Simulation summary

SrAg2RuF8 (strontium silver ruthenium fluoride) in P2/m, no. 10 / r2SCAN / m* of holes at 4° from the c-axis: 22 m_0
Rb2CeCl8 in C2/m / r²SCAN+rVV10 / hole effective mass along [010]: 3.1 m_0 / valence-band hole effective mass at an angle of 2° to the reciprocal axis a*: 4.0 m_0 / m* of holes at 2° from the c-axis: 14 m_0
hexagonal sodium phosphide in P6$_{3}$/mmc, #194 / r2SCAN / ab-plane hole mass: 1.6 m_0 / hole effective mass along the c axis: 6.0 m_0
ordered HfI$_{1.5}$Br$_{1.5}$ in P$\bar{6}$2m, #189 / r²SCAN+rVV10 / ab-plane hole mass: 16 m_0 / hole effective mass along the c axis: 0.090 m_0